Q: What does DFT-PBEsol give for Pb3MgSe2Te2 [R3m] (-1% biaxial strain in the (10-10) plane)?
A: The total energy per atom referenced to zero strain is 1.424 meV per atom and the average in-plane stress (tensile positive) is -0.796 GPa.

Task: estimate the r2SCAN+D3(BJ)-ATM result for HKRb2Te [#123] (+2% uniaxial strain parallel to [100]) (remark: without LO-TO splitting).
Answer: highest phonon wavenumber at q = 0 (without LO–TO splitting) 730 cm-1